Simulation summary

At the r²SCAN+U+rVV10 level, monoclinic NiH2I2 (space group C2/m, No. 12) shows a H–H nearest-neighbor distance of 0.74 Å and a minimum nickel–iodine bond distance d_min of 2.75 Å.